PBE0-D3(BJ)//ωB97X-D3(BJ) predicts that the gas-phase dissociative electron attachment e⁻ + Cu(nacnac)(PH3) → Cu(PH3)⁻ (as loosely held pieces) + nacnac (nacnac: N,N'-dimethyl-2,4-pentanediiminato) (remark: not checked against measurements) has a 0 K thermochemical limit for the reaction of 3.25 eV. RPBE gives HfO2 [P2_1/c, no. 14] (baddeleyite-type, a < b < c setting, β = 100°, isotropic in-plane tensile strain in (010), stress-free along the normal) (remark: not checked against measurements; in r2SCAN an instability sets in before the peak) a first-peak true stress of the perfect crystal in biaxial tension of 10.3 GPa and an engineering strain at the ideal biaxial strength of 5 %. RPBE//rev-vdW-DF2 predicts that *AlH2I → *AlHI + *H over Mo(110) (remark: a bond is so stretched that an adsorbate may be little more than its pieces) has an activation barrier relative to the adsorbed reactant of 0.07 eV. PBEsol ΔSCF on r²SCAN geometries predicts that a substitutional Sn impurity at the In site in ZnGaInO4 [P2/m, no. 10] (Ga and Zn ordered in rows, charge +1, on the In site with 6 O at 2.17 to 2.23 Å, atom: O with 1 Zn at 2.02 Å, 1 Sn at 2.08 Å and 2 In at 2.20 to 2.21 Å, 2.1 Å from the defect) (remark: such values missed their lab check) has an oxygen 1s core-electron binding energy minus its value at the same site in the defect-free lattice of 0.65 eV and an O 1s BE shift referenced to the mean over O sites in the pristine host of 0.41 eV.